DFT-r2SCAN run on monoclinic CrGa35N36 [Cm] finished: shear modulus = 93 GPa, Young's modulus = 242 GPa
DFT-r2SCAN run on hexagonal Zr4InN3 [P63/mmc] finished: shear modulus = 113 GPa, Young's modulus = 281 GPa
DFT-r2SCAN run on tetragonal SrN2 [I4/mmm] finished: shear modulus = 38 GPa, Young's modulus = 98 GPa
DFT-r2SCAN run on orthorhombic Pd2CoTe2 [Ibam] finished: shear modulus = 41 GPa, Young's modulus = 108 GPa
r2SCAN+rVV10 run on tetragonal AlGe2Bi [I-42d] finished: shear modulus = 31 GPa, Young's modulus = 79 GPa
DFT-r2SCAN run on tetragonal CuTi2 [I4/mmm] finished: shear modulus = 61 GPa, Young's modulus = 158 GPa
DFT-r2SCAN run on monoclinic Mg2Ca2As3 [C2/m] finished: shear modulus = 35 GPa, Young's modulus = 85 GPa
DFT-r2SCAN run on tetragonal Mn7GeN2 [P4/mmm] finished: shear modulus = 65 GPa, Young's modulus = 163 GPa
DFT-r2SCAN run on triclinic CrLi4O5 [P-1] finished: shear modulus = 58 GPa, Young's modulus = 138 GPa
DFT-r2SCAN run on clinosafflorite (CoAs2) finished: shear modulus = 104 GPa, Young's modulus = 252 GPa
DFT-r2SCAN run on cubic Al2CoTa3C [Fd-3m] finished: shear modulus = 168 GPa, Young's modulus = 406 GPa
DFT-r2SCAN run on trigonal Nb2Mn2Zn2O9 [P-3c1] finished: shear modulus = 52 GPa, Young's modulus = 139 GPa
DFT-r2SCAN run on SrZr5O11 [P21/c] finished: shear modulus = 46 GPa, Young's modulus = 119 GPa
r2SCAN+rVV10 run on shandite-type Tl2Rh3S2 finished: shear modulus = 48 GPa, Young's modulus = 125 GPa
r2SCAN+U+rVV10 run on SrMn2F6 [P-31m] finished: shear modulus = 23 GPa, Young's modulus = 61 GPa
DFT-r2SCAN run on Ga5Lu3O12 garnet finished: shear modulus = 92 GPa, Young's modulus = 237 GPa
DFT-r2SCAN run on trigonal AlMn8Hf3 [P3m1] finished: shear modulus = 77 GPa, Young's modulus = 177 GPa
r2SCAN+U run on monoclinic Ru16CuBa7O48 [Cm] finished: shear modulus = 35 GPa, Young's modulus = 91 GPa
DFT-r2SCAN run on monoclinic CsO2 [C2/m] finished: shear modulus = 8 GPa, Young's modulus = 22 GPa
DFT-PBEsol run on monoclinic TiHfC [C2/m] finished: shear modulus = 70 GPa, Young's modulus = 180 GPa
DFT-r2SCAN run on triclinic VTa8Ti7C16 [P-1] finished: shear modulus = 222 GPa, Young's modulus = 533 GPa
DFT-r2SCAN run on orthorhombic GaNd3O6 [Cmc21] finished: shear modulus = 56 GPa, Young's modulus = 148 GPa
DFT-r2SCAN run on tetragonal Pt4Pd3Mn [I4/mmm] finished: shear modulus = 71 GPa, Young's modulus = 191 GPa
r2SCAN+rVV10 run on orthorhombic CaGe [Cmcm] finished: shear modulus = 39 GPa, Young's modulus = 94 GPa
DFT-r2SCAN run on monoclinic Zr6C3O2 [C2/m] finished: shear modulus = 117 GPa, Young's modulus = 291 GPa
DFT-r2SCAN run on Ba6ZrO8 [Fm-3m] finished: shear modulus = 41 GPa, Young's modulus = 106 GPa
DFT-r2SCAN run on monoclinic FeAsSe [P21/c] finished: shear modulus = 112 GPa, Young's modulus = 263 GPa
DFT-r2SCAN run on rhombohedral TaHf4C5 [R-3m] finished: shear modulus = 209 GPa, Young's modulus = 497 GPa
DFT-r2SCAN run on orthorhombic In2NiY [Cmcm] finished: shear modulus = 47 GPa, Young's modulus = 119 GPa
r2SCAN+rVV10 run on trigonal Pd2Sb3Te [P-3m1] finished: shear modulus = 20 GPa, Young's modulus = 54 GPa
r2SCAN+rVV10 run on SrIn2As2 [P63/mmc] finished: shear modulus = 33 GPa, Young's modulus = 82 GPa
DFT-r2SCAN run on tetragonal MgLa2Si2 [P4/mbm] finished: shear modulus = 45 GPa, Young's modulus = 110 GPa